When the (11-20) facet of trigonal Cs$_{2}$NaBr$_{3}$ [P-3m1] (9.5 Å thin film) is calculated with PET-OMat-S (machine-learned potential), the surface energy is 0.10 J/m².
When the (010) surface of InGa4P3As2 [Cm] (5.9 Å film) is calculated with HSE06@PBE, the ionization energy is 5.57 eV.
When the (11-20) facet of 2H-copper indium oxide [P6$_{3}$/mmc] (8.3 Å thin film) is calculated with DFT (LDA) (remark: doubtful: it includes the strain energy of another functional's geometry), the surface energy is 1.11 J/m².
When hexagonal HfNi$_{2}$Sb [P6$_{3}$/mmc] is calculated with PET-OMat-S (machine-learned potential), the formation energy is -0.54 eV per atom.
We ran PW91 on HfTi2VO8 [P-1] (remark: doubtful: it includes the strain energy of another functional's geometry) and found that its formation energy is -3.03 eV per atom.
We ran DFT-PBE on monoclinic YScGa$_{4}$N$_{6}$ [Cm] and found that its bulk modulus is 151 GPa.
When an Al-on-Si substitution in β-silicon nitride (1 in every 12 substituted) is calculated with r2SCAN+rVV10 (remark: doubtful: the moment doesn't fit the electron count, so bands are partly filled on this k-mesh), the calculated widest gap near the Fermi level is 4.811 eV and the calculated gap between filled and empty levels is 0.000 eV. In experiments on undoped Si3N4 (amorphous), the band gap is 5.0 eV (298 K).
When hexagonal SrCuP [P6$_{3}$/mmc] is calculated with DFT-r2SCAN (remark: doubtful), the density of states within about 0.2 eV of the Fermi level is 0.045 states/eV per atom.